{"compound": "GaN", "space_group": "P63mc", "system": "Y on Ga's site at the perfect basal screw dislocation, Burgers vector 1/3⟨11-20⟩, line along ⟨11-20⟩, core structure: shuffle set, in the middle of a six-membered ring, one defect per 12.7 Å of line", "method": "r²SCAN", "d_NN(Y) at the dislocation core, q = 0 [angstrom]": 2.24, "net atomic charge of Y at the dislocation core from Löwdin population analysis, charge state 0 [e]": 1.13, "lowest-energy site to core center distance (q = 0) [angstrom]": 1.2, "percentage excess in Voronoi volume, in the pristine core, at its preferred site in charge state 0 [%]": 2.1}
{"compound": "interstitial Y atom in amorphous hydrogenated silicon carbonitride, a-SiCN:H, containing 21 at.% H", "system": "q = +1, average of the lowest-energy sites of the cells", "method": "r²SCAN", "remark": "this method missed its lab check; the glass is a bond-switching model; the guest binds to a flaw of the glass in some cells", "distance from Y to its nearest neighbor [angstrom]": 2.12}